First-principles data

Q: What does r2SCAN+rVV10 give for the reaction Si-O + HBr → Si-Br + H-O of one molecule with one Si-O bond in La2Si2O7 glass (at one 1.61 Å bond of the attacked SiO4 unit, selected for low transition-state energy, the leaving O bound to 1 Si and 2 La at 97° and 113° from the bond) (remark: this method missed its lab check on reaction energies; a learned potential made the glass; other bonds change too; the search is unsure in glasses with a metal; the molecule splits at another bond first; the attacked bond doesn't fully break)?
A: The G(products) − G(reactants) at 25 °C with each gas at 1 bar is 0.82 eV, the G(products) − G(reactants) at 400 °C with each gas at 1 bar is 1.42 eV and the G(products) − G(reactants) at 900 °C with each gas at 1 bar is 2.18 eV.

Task: estimate the r2SCAN+rVV10 result for the reaction Si-Si + HCl → Si-Cl + H-Si of one molecule with one Si-Si bond in amorphous SiO_x network with stoichiometry x = 1.75 (represented by Si40O70) (one 2.3 Å bond taken for a low-energy product, attacked Si (3 O and 1 Si neighbours) and leaving Si (3 O and 1 Si neighbours at 110°, 110° and 111° to the bond)) (remark: this method missed its lab check on reaction energies; the glass is a bond-switching model).
Answer: G(products) − G(reactants) at 25 °C with each gas at 1 bar -0.40 eV, G(products) − G(reactants) at 400 °C with each gas at 1 bar 0.21 eV and G(products) − G(reactants) at 900 °C with each gas at 1 bar 0.99 eV

Q: What does r2SCAN+rVV10 give for the reaction B-C + HBr → B-Br + H-C of one molecule with one B-C bond in H-containing amorphous SiBCN (8 at.% H, simulated as Si28B24N54C8H10) (single site chosen for low TS energy, bond length: 1.72 Å, attacked B coordination: 1 N + 2 C, leaving C coordination: 4 B, angles to the bond at that C: 87°, 109°, 119°) (remark: this method missed its lab check on reaction energies; the glass is a bond-switching model; this glass's gap and easiest reactions may be those of defects; the molecule splits at another bond first)?
A: The G(products) − G(reactants) at 25 °C with each gas at 1 bar is -0.35 eV, the G(products) − G(reactants) at 400 °C with each gas at 1 bar is 0.28 eV and the G(products) − G(reactants) at 900 °C with each gas at 1 bar is 1.08 eV.

Task: estimate the r2SCAN+rVV10 result for the reaction Si-CH3 + CH3OH → Si-OCH3 + CH4 of one molecule with one Si-CH3 bond in amorphous SiC:H with a hydrogen content of 42 at.% (simulation cell Si40C44H60) (one 1.87 Å Si–C bond chosen for a low transition state, attacked Si bonded to 1 H and 3 C, leaving C bonded to 3 H and 1 Si at 107°, 112° and 114° to the bond) (remark: this method missed its lab check on reaction energies; the glass is a bond-switching model).
Answer: free energy change of the reaction at 25 °C with the by-product evolved as gas and every gaseous species at 1 bar -1.14 eV, free energy change of the reaction at 400 °C with the by-product evolved as gas and every gaseous species at 1 bar -1.05 eV and free energy change of the reaction at 900 °C with the by-product evolved as gas and every gaseous species at 1 bar -0.92 eV

Q: What does r2SCAN+rVV10 give for the reaction Al-N + NH3 → Al-NH2 + H-N of one molecule with one Al-N bond in Al3O3N glass (at one 1.88 Å bond picked for a low transition state and for a low product, with the attacked Al bonded to 4 O and 1 N, and the leaving N to 4 Al at angles of 89°, 109° and 110° to the bond) (remark: this method missed its lab check on reaction energies; a learned potential made the glass; other bonds change too; the search is unsure in glasses with a metal; the attacked bond doesn't fully break)?
A: The G(products) − G(reactants) at 25 °C with each gas at 1 bar is -0.44 eV, the G(products) − G(reactants) at 400 °C with each gas at 1 bar is 0.22 eV and the G(products) − G(reactants) at 900 °C with each gas at 1 bar is 1.06 eV.

Q: What does r2SCAN+rVV10 give for the reaction Ca-O + HF → Ca-F + H-O of one molecule with one Ca-O bond in CaMgSi2O6 glass (at one 2.29 Å bond picked for a low transition state, with the attacked Ca bonded to 7 O, and the leaving O to 1 Si, 1 Mg and 1 Ca at angles of 93° and 143° to the bond) (remark: this method missed its lab check on reaction energies; a learned potential made the glass; other bonds change too; the search is unsure in glasses with a metal; the molecule falls apart with no barrier; includes a lasting rearrangement of the glass)?
A: The G(products) − G(reactants) at 25 °C with each gas at 1 bar is -1.21 eV, the G(products) − G(reactants) at 400 °C with each gas at 1 bar is -0.64 eV and the G(products) − G(reactants) at 900 °C with each gas at 1 bar is 0.10 eV.

Task: estimate the r2SCAN+rVV10 result for the reaction Ge-Se + HCl → Ge-Cl + H-Se of one molecule with one Ge-Se bond in GeSe2 glass (one typical bond, r = 2.38 Å, θ(Ge–Se–Ge) = 80°, nearest neighbors of attacked Ge: 4 Se, of leaving Se: 2 Ge) (remark: this method missed its lab check on reaction energies; a learned potential made the glass).
Answer: G(products) − G(reactants) at 25 °C with each gas at 1 bar 0.73 eV, G(products) − G(reactants) at 400 °C with each gas at 1 bar 1.28 eV and G(products) − G(reactants) at 900 °C with each gas at 1 bar 1.97 eV

Task: estimate the r2SCAN+rVV10 result for the reaction Sn-O + NH3 → Sn-NH2 + H-O of one molecule with one Sn-O bond in ZnSnO3 glass (at one 1.96 Å bond of the attacked SnO5 unit, selected for low transition-state energy, the leaving O bound to 1 Sn and 2 Zn at 110° and 112° from the bond) (remark: this method missed its lab check on reaction energies; a learned potential made the glass; other bonds change too; the search is unsure in glasses with a metal; the attacked bond doesn't fully break; includes a lasting rearrangement of the glass).
Answer: G(products) − G(reactants) at 25 °C with each gas at 1 bar 0.95 eV, G(products) − G(reactants) at 400 °C with each gas at 1 bar 1.61 eV and G(products) − G(reactants) at 900 °C with each gas at 1 bar 2.45 eV

Task: estimate the r2SCAN+rVV10 result for the reaction Si-H + CH3OH → Si-OCH3 + H2 of one molecule with one Si-H bond in hydrogenated amorphous Si network (H12Si108) in which 10% of the atoms are H (one selected 1.5 Å bond with a low TS, the attacked Si bonded to H at 1.50 Å and to Si at 2.32, 2.36 and 2.37 Å, the leaving H bonded to 1 Si) (remark: this method missed its lab check on reaction energies; a learned potential made the glass; some cells of the glass have a lower form).
Answer: free energy change of the reaction at 25 °C with the by-product evolved as gas and every gaseous species at 1 bar -0.67 eV, free energy change of the reaction at 400 °C with the by-product evolved as gas and every gaseous species at 1 bar -0.49 eV and free energy change of the reaction at 900 °C with the by-product evolved as gas and every gaseous species at 1 bar -0.30 eV

Task: estimate the r2SCAN+rVV10 result for the reaction Si-N + CH3OH → Si-OCH3 + H-N of one molecule with one Si-N bond in H-containing amorphous SiOCN (11 at.% H, simulated as Si40O40N18C10H14) (one representative scissile bond of 1.72 Å making angles of 122° and 127° at N, first shells: 2 O and 2 N around the attacked Si, 3 Si around the leaving N) (remark: this method missed its lab check on reaction energies; the glass is a bond-switching model; other bonds change too; the attacked bond doesn't fully break).
Answer: G(products) − G(reactants) at 25 °C with each gas at 1 bar 1.67 eV, G(products) − G(reactants) at 400 °C with each gas at 1 bar 2.44 eV and G(products) − G(reactants) at 900 °C with each gas at 1 bar 3.43 eV

Task: estimate the r2SCAN+rVV10 result for the reaction Sn-O + H2O → Sn-OH + H-O of one molecule with one Sn-O bond in SnO2 glass (one scissile bond of 1.93 Å selected for a low-lying transition state, with 5 O around the target Sn and 2 Sn around the leaving O, whose other bond is at 128° to it) (remark: this method missed its lab check on reaction energies; a learned potential made the glass; other bonds change too; the search is unsure in glasses with a metal; the attacked bond doesn't fully break).
Answer: G(products) − G(reactants) at 25 °C with each gas at 1 bar -0.93 eV, G(products) − G(reactants) at 400 °C with each gas at 1 bar -0.26 eV and G(products) − G(reactants) at 900 °C with each gas at 1 bar 0.60 eV

Task: estimate the r2SCAN+rVV10 result for the reaction Si-O + H2S → Si-SH + H-O of one molecule with one Si-O bond in porous OSG (SiCOH) with CH3/Si = 2/3 (Si27C18O45H54 cell) (at a typical Si–O–Si linkage of 143°, breaking bond 1.63 Å, target Si bonded to 3 O and 1 C, leaving O to 2 Si) (remark: this method missed its lab check on reaction energies; the glass is a bond-switching model).
Answer: G(products) − G(reactants) at 25 °C with each gas at 1 bar 1.33 eV, G(products) − G(reactants) at 400 °C with each gas at 1 bar 1.92 eV and G(products) − G(reactants) at 900 °C with each gas at 1 bar 2.65 eV

Task: estimate the r2SCAN+rVV10 result for the reaction Si-O + HCl → Si-Cl + H-O of one molecule with one Si-O bond in amorphous SiOₓ with x = 1.5 (modelled as Si44O66) (at one 1.66 Å bond picked for a low transition state, with the attacked Si bonded to 2 O and 2 Si, and the leaving O to 2 Si at an angle of 145° to the bond) (remark: this method missed its lab check on reaction energies; the glass is a bond-switching model).
Answer: G(products) − G(reactants) at 25 °C with each gas at 1 bar 0.45 eV, G(products) − G(reactants) at 400 °C with each gas at 1 bar 1.00 eV and G(products) − G(reactants) at 900 °C with each gas at 1 bar 1.69 eV

Q: What does r2SCAN+rVV10 give for the reaction Nb-O + HF → Nb-F + H-O of one molecule with one Nb-O bond in Nb2O5 glass (one typical bond, r = 2 Å, θ(Nb–O–Nb) = 163°, nearest neighbors of attacked Nb: 6 O, of leaving O: 2 Nb) (remark: this method missed its lab check on reaction energies; a learned potential made the glass; other bonds change too; the search is unsure in glasses with a metal; the attacked bond doesn't fully break)?
A: The G(products) − G(reactants) at 25 °C with each gas at 1 bar is -0.36 eV, the G(products) − G(reactants) at 400 °C with each gas at 1 bar is 0.20 eV and the G(products) − G(reactants) at 900 °C with each gas at 1 bar is 0.91 eV.

Q: What does r2SCAN+rVV10 give for the reaction W-O + HBr → W-Br + H-O of one molecule with one W-O bond in WO3 glass (at one 1.7 Å bond picked for a low transition state, with the attacked W bonded to 5 O, and the leaving O to 1 W) (remark: this method missed its lab check on reaction energies; a learned potential made the glass; other bonds change too; its cells are open ones, with large voids; the search is unsure in glasses with a metal; the attacked bond doesn't fully break)?
A: The G(products) − G(reactants) at 25 °C with each gas at 1 bar is -0.56 eV, the G(products) − G(reactants) at 400 °C with each gas at 1 bar is 0.03 eV and the G(products) − G(reactants) at 900 °C with each gas at 1 bar is 0.80 eV.